Computed values

copper silicide Cu$_{3}$Si [Pmmn] / r2SCAN / ρ: 7.80 g/cm^3 / ΔE vs. competing phases: 12 meV atom⁻¹ / crystal binding energy relative to isolated atoms: 4.15 eV atom⁻¹ / N(E$_{F}$): 0.24 per eV per atom
Ti7In2B12 [P-6m2] / r2SCAN / Wulff-averaged surface energy: 0.84 J/m2 / relative area of the most exposed facet family in the Wulff construction: 80 % / Wulff shape flatness: 8.85 / Wulff shape elongation: 1
Sr$_{2}$Al$_{9}$ intermetallic [R$\bar{3}$c] / r2SCAN / atomic volume: 21.9 Å3/atom
lutetium silver scandium sulfide LuAg$_{4}$Sc$_{3}$S$_{8}$ [R3m], (01$\bar{1}$2) surface plane / r2SCAN (remark: may be polar) / specific surface energy: 0.53 J/m2